Computed values

amorphous HfO2 with 6.7 OH per nm², reaction Hf(NMe2)4 → HfC8H24N4(H)* (in which the surface's O-H bond parts, with what it took from the surface in brackets; Hf(NMe2)4 = tetrakis(dimethylamido)hafnium) at a full inhibitor layer of butanoic acid (bound by nPrCOOH + OH* → C4H7O2* + H2O; 5.0 per nm²), 1.19 nm² cell, gas at 10 Pa / transition-state theory on rev-vdW-DF2//r2SCAN+rVV10 (remark: not checked against measurements; a higher saddle may lie on the way; a product has no bond to the surface, and might desorb; a surface atom is drawn up, over an unknown barrier; an unconfirmed saddle; one patch of a glass that a learned potential made; the product can fall back, so it assumes a further step that takes 1 s; with estimated vibrations) / log10 of net reaction events per site per second at 150 °C, disregarding competing reactions -52.4 / log10 of net reaction events per site per second at 250 °C, disregarding competing reactions -46.4 / log10 of net reaction events per site per second at 350 °C, disregarding competing reactions -42.3